Crystal  Space group  Method  Result
CDyN₂O₂Tm  P3m1  DFT-r2SCAN  in-plane electron effective mass m*ab 0.59 m_e; electron effective mass along the c axis 1.2 m_e
BaK₂MnO₈V₂  P-3m1  r²SCAN+U  in-plane electron effective mass m*ab 3.2 m_e; electron effective mass along the c axis 5.8 m_e
K2Te2  P-62m  r²SCAN+rVV10  in-plane electron effective mass m*ab 6.6 m_e; electron effective mass along the c axis 0.086 m_e
C4H7I2NS2  Cc  r²SCAN+rVV10  me* at 9° from c 7.0 m_e; electron m* (∥ b) 14 m_e; electron effective mass at 9° from the normal to the bc plane 39 m_e
C₁₄H₁₈Br₂N₂Pd  P-1  r²SCAN+rVV10  effective electron mass m*e (∥ [111]) 7.2 m_e; electron effective mass along an axis tilted 14 degrees from [1−1−1] 15 m_e
BaF₆Nb  R-3m  DFT-r2SCAN  in-plane electron effective mass m*ab 7.2 m_e; electron effective mass along the c axis 8.5 m_e
Mg₃NP  P4/mbm  DFT-r2SCAN  in-plane electron effective mass m*ab 0.57 m_e; electron effective mass along the c axis 0.18 m_e
F₂I₂K₂Pb  I4/mmm  r²SCAN+rVV10  in-plane electron effective mass m*ab 0.65 m_e; electron effective mass along the c axis 1.1 m_e
Cs₆FH₅  C2/m  r²SCAN+rVV10  electron effective mass me* at 17° from the (001) normal 0.55 m_e; electron mass transverse to that direction 0.58 m_e
Ba₄O₉Pd₃  P1  DFT-r2SCAN  effective electron mass at 16° to the a direction 4.1 m_e; me* at 18° from c 7.7 m_e; electron effective mass at 15° from the normal to the ac plane 17 m_e
As2Te2S  P-1  r²SCAN+rVV10  effective electron mass at 2° to the a direction 0.14 m_e; electron effective mass at 16° from the normal to the ac plane 0.75 m_e; me* at 20° from c 1.1 m_e
AlMnO₅Y  Pbam  r²SCAN+U  electron effective mass along the c axis 2.4 m_e; electron m* (∥ b) 3.5 m_e; a-axis electron effective mass 4.0 m_e
F₅H₄K  I4₁/a  DFT-r2SCAN  in-plane electron effective mass m*ab 0.64 m_e; electron effective mass along the c axis 0.64 m_e
Ag₃CuSe₂  Ibam  DFT-r2SCAN  electron m* (∥ b) 0.13 m_e; electron effective mass along the c axis 0.24 m_e; a-axis electron effective mass 0.70 m_e
Ac₃Cs₃PuS₈  R-3m  r²SCAN+rVV10  in-plane electron effective mass m*ab 14 m_e
Hg₃Na₂S₄  Pbca  DFT-r2SCAN  a-axis electron effective mass 0.33 m_e; electron m* (∥ b) 0.54 m_e; electron effective mass along the c axis 0.75 m_e
LiNiO₆Pt₂  C2/m  r²SCAN+U  electron m* (∥ b) 1.9 m_e; a-axis electron effective mass 2.1 m_e
AlCa₁₀NbO₅₀Si₁₀Ti₈  P-1  DFT-r2SCAN  electron effective mass at 4° from the b axis 0.77 m_e; electron effective mass at 9° from the normal to the bc plane 9.7 m_e
La2GeAt2  P-3m1  r²SCAN+rVV10  in-plane electron effective mass m*ab 0.31 m_e; electron effective mass along the c axis 1.4 m_e
Eu₂O₈SrV₂  R-3m  DFT-r2SCAN  in-plane electron effective mass m*ab 2.6 m_e; electron effective mass along the c axis 2.0 m_e
F₈H₁₁N  P2₁/c  r²SCAN+rVV10  electron effective mass at 7° from the normal to the bc plane 0.59 m_e; electron m* (∥ b) 0.60 m_e; me* at 7° from c 0.61 m_e
La₂Te₃  Pnma  r²SCAN+rVV10  electron effective mass along the c axis 0.44 m_e; electron m* (∥ b) 0.45 m_e; a-axis electron effective mass 0.56 m_e
Ca₃Mn₃N₅  P-1  DFT-r2SCAN  effective electron mass at 12° to the a direction 2.7 m_e; electron effective mass along an axis tilted 12 degrees from [1−11] 3.2 m_e; electron effective mass along an axis tilted 13 degrees from [111] 5.7 m_e
Ca3VI8  R-3m  r²SCAN+U+rVV10  in-plane electron effective mass m*ab 2.2 m_e; electron effective mass along the c axis 2.6 m_e
C₁₄H₁₆CdN₁₀O₈  P-1  r²SCAN+rVV10  effective electron mass at 28° to the a direction 2.1 m_e; electron effective mass along an axis tilted 23 degrees from [1−1−1] 5.3 m_e; electron effective mass along an axis tilted 23 degrees from [01−1] 19 m_e
GaI₃In₂  Immm  r²SCAN+rVV10  electron effective mass along the c axis 0.27 m_e; a-axis electron effective mass 0.29 m_e; electron m* (∥ b) 0.32 m_e
RbAlTi2O6  C2/c  DFT-r2SCAN  me* at 2° from c 2.2 m_e; electron effective mass at 2° from the normal to the bc plane 11 m_e; electron m* (∥ b) 19 m_e
CrLiMo₂O₈  P-1  r²SCAN+U  effective electron mass at 4° to the a direction 2.7 m_e; electron effective mass me* at 6° from the (001) normal 6.0 m_e; electron effective mass at 3° from the normal to the ac plane 27 m_e
AmCm(PO4)2  I-4m2  DFT-r2SCAN  electron effective mass along the c axis 39 m_e
O₄ScW  Cmmm  r²SCAN+U  a-axis electron effective mass 0.66 m_e; electron effective mass along the c axis 1.3 m_e
La₂O₆RhSc  P2₁/c  DFT-r2SCAN  electron effective mass me* at 2° from the (001) normal 0.75 m_e; electron mass transverse to that direction 1.6 m_e
IrS₂  Pnma  DFT-r2SCAN  electron m* (∥ b) 1.2 m_e; a-axis electron effective mass 1.3 m_e; electron effective mass along the c axis 2.0 m_e